Simulation summary

- wurtzite GaN (space group P63mc), interstitial H: hybrid DFT (HSE06) metastable acceptor ionization energy (0/1−) 2.01 eV, metastable (0/1−) level's depth below the conduction band minimum 1.18 eV
- monoclinic HfO2 (space group P21/c), Ca on Hf's site next to Ti on Hf's site: hybrid DFT (HSE06) (remark: the host may rearrange around Ca_Hf–Ti_Hf(+2); the host may rearrange around Ca_Hf–Ti_Hf(+1)) (2+/1+) level relative to the valence band maximum 0.25 eV, (2+/1+) level's depth below the conduction band minimum 5.44 eV
- CaSnO<sub>3</sub>(010) (space group Pnma, no. 62), terminated by CaO over O and, on the other side, terminated by O over Sn: DFT (r2SCAN) surface energy averaged over both terminations 1.39 J/m², occupied surface-state energy relative to the VBM 0.35 eV, energy of the lowest unoccupied surface state below the CBM 0.99 eV, mean direction-averaged surface stress (tensile positive) 1.4 N/m
- alpha-quartz SiO<sub>2</sub> (space group P3<sub>2</sub>21, no. 154), complex formed by substitutional As on the Si site and substitutional P on the Si site: hybrid DFT (HSE06) binding energy (E<sub>F</sub> at the VBM, positive means attraction) -1.21 eV
- ScAl<sub>3</sub>N<sub>4</sub>(11-1) (space group Cm, no. 8), terminated by Al<sub>2</sub>N<sub>2</sub> over ScAlN<sub>2</sub>, from the bulk band edges: DFT (r2SCAN) E<sub>vac</sub> − E<sub>CBM</sub> 2.20 eV
- MgZnO<sub>2</sub>(110) (space group I-42d, no. 122), terminated by MgZnO<sub>2</sub> over MgZnO<sub>2</sub>: DFT (r2SCAN) shift of the outer O atoms toward the vacuum, relative to the slab midplane -0.03 angstrom, shift of the outer Mg atoms toward the vacuum, relative to the slab midplane -0.12 angstrom, shift of the outer Zn atoms toward the vacuum, relative to the slab midplane -0.25 angstrom
- Al2SiO5 (space group Pnnm), Si vacancy, in the growth that favours it most: r2SCAN with HSE06 band edges (remark: further charges may be stable) defect formation energy ΔH<sub>D</sub>,q (q = +2, E<sub>F</sub> = E<sub>V</sub>) 3.79 eV, defect formation energy ΔH<sub>D</sub>,q (q = +1, E<sub>F</sub> = E<sub>V</sub>) 4.91 eV, defect formation energy ΔH<sub>D</sub>,q (q = 0, E<sub>F</sub> = E<sub>V</sub>) 7.01 eV, defect formation energy ΔH<sub>D</sub>,q (q = -1, E<sub>F</sub> = E<sub>V</sub>) 10.00 eV, defect formation energy ΔH<sub>D</sub>,q (q = -2, E<sub>F</sub> = E<sub>V</sub>) 13.50 eV, defect formation energy ΔH<sub>D</sub>,q (q = -3, E<sub>F</sub> = E<sub>V</sub>) 17.52 eV
- Ca<sub>5</sub>Sn<sub>2</sub>As<sub>6</sub> (space group Pbam, no. 55), Sn-site vacancy, at the chemical potential limit most favorable to the defect: r2SCAN+rVV10 with HSE06 band edges midgap formation energy 1.45 eV